Simulation summary

reaction Ir(MeCp)(cod)(g) + 75/4 O2(g) → Ir(s) + 14 CO2(g) + 19/2 H2O(g), cod: 1,5-cyclooctadiene
functional: ωB97M(2) with measured sublimation enthalpies
remark: the same calculation in ωB97M-V missed its lab check
heat of reaction at 298 K (ΔH): -80.44 eV

wurtzite AlN (space group P63mc), B on Al's site next to O on N's site, charge -1
functional: r2SCAN
average net Bader charge of 2 nitrogen atoms at a distance of 4.3 Å from the defect centre: -2.40 e
Bader charge on a single N atom at 4.4 Å from the defect centre: -2.41 e
Bader charge on a single Al atom at 4.8 Å from the defect centre: 2.40 e
Bader charge on a single N atom at 5.2 Å from the defect centre: -2.39 e
Bader charge on a single Al atom at 6.0 Å from the defect centre: 2.40 e

bare TiN(100), reaction [C2H5O]* + MoCl5 → Cl* + [C2H5O]MoCl4 at a full inhibitor layer of ethanol (bound by EtOH → C2H5O* + ½ H2; 6.7 per nm²), less one molecule per cell,, 1.78 nm² cell
functional: r²SCAN+rVV10
remark: not checked against measurements
reaction energy from the separated reactants to the separated products: -0.23 eV

the gas-phase reaction Nb(NMe2)5 → Nb(NMe2)4 + NMe2
functional: a collision-limit estimate on ωB97M-V//PBE0-D3(BJ)
remark: not checked against measurements
upper-limit estimate of log10(k$_{∞}$ / s⁻¹) at T = 200 °C: -2.0
upper-limit estimate of log10(k$_{∞}$ / s⁻¹) at T = 300 °C: 1.8
upper-limit estimate of log10(k$_{∞}$ / s⁻¹) at T = 400 °C: 4.5

single Mn atom on free-standing graphene with a mono-H-terminated divacancy (4 rim atoms, one H each)
functional: rev-vdW-DF2 on r²SCAN+rVV10 geometries
remark: not checked against measurements; a trap on the path costs more to leave; assumes that the spin changes freely
out-of-plane migration barrier through the layer from the landing site: 0.11 eV

Y_Al + O_N complex at the (11$\bar{2}$0)-plane 180° domain wall in wurtzite AlN, inversion domain boundary of armchair type, boundary area per complex 107 Å², charge state +1, constituents at (0.333, 0.667, 0) and (-0.333, 0.333, 0) in the nonpolar reference structure
functional: PBEsol on r²SCAN+rVV10 geometries
remark: not checked against measurements; uncorrected for its images' field, which can attract the wall
defect-to-DW binding energy (positive means attraction): 0.140 eV
energy difference between the two domains (absolute value): 0.000 eV

gas-phase DEA reaction TiH$_{3}$ + e⁻ → TiH$_{2}$⁻ + H
functional: PBE0-D3(BJ)//ωB97X-D3(BJ)
remark: not checked against measurements; a ground state's spin is unsure
0 K thermochemical limit for the reaction: 1.75 eV

a-In-Zn-O (cation ratio In:Zn = 1:2), O atom (neighbours Zn at 1.90 Å (which has 4 O), Zn at 1.98 Å (3 O), Zn at 2.01 Å (4 O), In at 2.36 Å (6 O); 3.77 Å from the defect) at an O vacancy holding one H (charge 0; as H on metal; the missing O was bonded to 1 In and 3 Zn; nearest metals Zn at 2.0 Å, Zn at 2.2 Å, Zn at 2.3 Å, In at 2.4 Å and Zn at 2.7 Å)
functional: LAK on r²SCAN geometries
remark: a learned potential made the glass; it may ionize in a larger cell; this form is never the stable one in HSE06
s-channel spin population in the atom's projector augmented-wave sphere: 0.006 electrons
l = 1 projected spin population in the atom's PAW augmentation sphere: 0.067 electrons

dissociation of adsorbed WOF$_{3}$ into WF$_{3}$* and O* on Si-terminated t-WSi$_{2}$(112) (tetragonal)
functional: rev-vdW-DF2
remark: this method missed its lab check; a much lower path may exist
activation energy from the adsorbed reactant: 1.41 eV

amorphous form of InGaZnO$_{4}$, O atom (bonded to 3 In; 3.10 Å from the defect) at an O vacancy holding one H (charge -1; as H on metal; the missing O was bonded to 3 In and 1 Zn; nearest metals In at 2.1 Å, Zn at 2.3 Å, In at 2.5 Å, In at 2.8 Å and Ga at 3.0 Å)
functional: r2SCAN
remark: such values missed their lab check; a learned potential made the glass; it may ionize in a larger cell; metals trap two of the electrons, and in HSE06 such forms are almost never as stable as charge +1; includes a lasting rearrangement of the glass
¹⁷O QCC (C_Q): 6.19 MHz
quadrupolar asymmetry: 0.14

Ti(OiPr)4 adsorbed on hydroxylated bixbyite Y2O3(111), with 3.1 bridging OH per nm², coverage 0.52 per nm², intact
functional: rev-vdW-DF2//r²SCAN+rVV10
remark: not checked against measurements
E$_{ad}$ (negative values indicate attraction to the surface): -2.66 eV

amorphous Si$_{3}$N$_{4}$ with 4.3×10¹⁴ cm⁻² NH$_{2}$ and 4.3×10¹⁴ cm⁻² NH, reaction Ru(chd)(CO)3 → RuC9H8O3(NH2)* (in which the surface's Si-N bond parts, with what it took from the surface in brackets; Ru(chd)(CO)3 = tricarbonyl(1,3-cyclohexadiene)ruthenium) at a full inhibitor layer of butanal (bound by butanal → C4H8O*; 0.9 per nm²), 1.16 nm² supercell
functional: r²SCAN+rVV10
remark: one patch of a glass that a learned potential made; the slab has a lower form
reacting O–Si bond distance at the saddle point: 1.75 angstrom
reacting C–N bond distance at the saddle point: 1.31 angstrom
reacting Si–N bond distance at the saddle point: 2.30 angstrom

bare Cu(111), C atom (bonded to 3 F and C; one of 2 alike) of intact adsorbed hexafluoroacetylacetone (enol), coverage 1.14 per nm²
functional: RPBE ΔSCF on r²SCAN+rVV10 geometries
remark: its lab check passed, but had no case like this
Fermi-referenced C 1s XPS binding energy calibrated to a single measured peak: 291.02 eV

rutile SnO$_{2}$ (space group P4$_{2}$/mnm), substitutional Fe on the Sn site ($\mathrm{Fe_{Sn}}$), charge -1, spin 5/2, about D2h symmetry, nucleus: Sn with 6 O at 2.05 to 2.07 Å, 4.76 Å from the atom with the most spin, mean of 4 alike
functional: HSE06
remark: the isotropic part lacks core polarization
A(¹¹⁹Sn) principal value (smallest in magnitude): 0.15 MHz
A(¹¹⁹Sn) principal value (middle in magnitude): 0.90 MHz
largest-magnitude principal value of the ¹¹⁹Sn hyperfine tensor: 0.91 MHz

gas-phase dissociative ionization e⁻ + IrCp(N2) → IrCp + N2⁺ + 2 e⁻
functional: PBE0-D3(BJ)//ωB97X-D3(BJ)
remark: not checked against measurements
0 K thermochemical limit for the reaction: 17.41 eV

gas-phase reaction SiCl2(OiPr)2 → SiCl2(OiPr) + OiPr
functional: a collision-limit estimate on ωB97M-V//PBE0-D3(BJ)
remark: not checked against measurements
upper-limit estimate of log10(k$_{∞}$ / s⁻¹) at T = 200 °C: -35.4
upper-limit estimate of log10(k$_{∞}$ / s⁻¹) at T = 300 °C: -25.5
upper-limit estimate of log10(k$_{∞}$ / s⁻¹) at T = 400 °C: -18.6